Relaxed structures from a DFT study of the gas-phase ligand exchange In(C2H5)Cl2 + Zn(C2H5)2 → In(C2H5)2Cl + Zn(C2H5)Cl

They can include metastable forms and fragments. Learned potentials proposed many of the starting structures.

The products' complex (6 C, 2 Cl, 15 H, 1 In and 1 Zn atoms, singlet), relaxed in ωB97X-D3(BJ):
25
pbc="F F F"
In 0.788 -1.334 1.041
C 2.048 -1.456 -0.678
H 2.118 -2.515 -0.975
H 3.062 -1.148 -0.375
C 1.552 -0.599 -1.846
H 2.221 -0.669 -2.72
H 0.552 -0.917 -2.187
H 1.498 0.468 -1.574
Cl 0.331 1.184 1.085
Cl -1.522 -1.486 -0.085
Zn -1.158 0.721 -0.647
C -1.768 1.942 -2.054
H -2.814 2.224 -1.845
H -1.793 1.388 -3.008
C -0.892 3.196 -2.181
H -0.869 3.775 -1.243
H 0.154 2.942 -2.422
H -1.251 3.876 -2.975
C 0.425 -1.971 3.038
H 1.313 -1.721 3.641
H 0.349 -3.07 3.035
C -0.836 -1.334 3.628
H -0.763 -0.235 3.647
H -1.014 -1.673 4.663
H -1.731 -1.588 3.038

The products' complex (6 C, 2 Cl, 15 H, 1 In and 1 Zn atoms, singlet), relaxed in ωB97X-D3(BJ):
25
pbc="F F F"
In 0.708 -0.983 1.155
C 1.778 -1.295 -0.666
H 1.74 -2.37 -0.904
H 2.837 -1.053 -0.478
C 1.234 -0.464 -1.831
H 1.805 -0.632 -2.759
H 0.184 -0.717 -2.056
H 1.287 0.617 -1.62
Cl 0.49 1.568 1.102
Cl -1.707 -0.961 0.27
Zn -1.187 1.165 -0.465
C -1.813 2.349 -1.896
H -2.731 2.857 -1.553
H -2.118 1.73 -2.757
C -0.762 3.384 -2.322
H -0.454 4.025 -1.479
H 0.153 2.903 -2.707
H -1.135 4.052 -3.119
C 0.454 -1.542 3.191
H -0.039 -0.687 3.681
H 1.444 -1.651 3.663
C -0.376 -2.819 3.354
H -1.367 -2.722 2.882
H -0.543 -3.061 4.418
H 0.119 -3.693 2.898
